DFT (r2SCAN) run on SrSbAsO6 in P312 finished: calculated band gap = 3.91 eV
hybrid DFT (HSE06) run on RuIrO4 in I41md, (110) surface, 4.5 Å film finished: calculated band gap = 0.00 eV
hybrid DFT (HSE06) run on Tl2CrF6 in P-3m1, (11-20) surface, 8.7 Å film finished: calculated band gap = 2.27 eV
DFT (LDA) run on Sc6GeSe2S3 in C2/m finished: calculated band gap = 0.00 eV
hybrid DFT (HSE06) run on PtAuCuIn (100) surface in I-4m2, thickness t = 8.0 Å finished: calculated band gap = 0.00 eV
hybrid DFT (HSE06) run on La3Co3Sb in P63/m, (0001) surface, 4.2 Å film (remark: doubtful) finished: calculated band gap = 0.24 eV
hybrid DFT (HSE06) run on YWB4 (010) surface in Pbam, thickness t = 17.4 Å finished: calculated band gap = 0.00 eV
HSEsol run on TaFeGe (11-20) surface in P6_3mc, thickness t = 6.1 Å finished: calculated band gap = 0.00 eV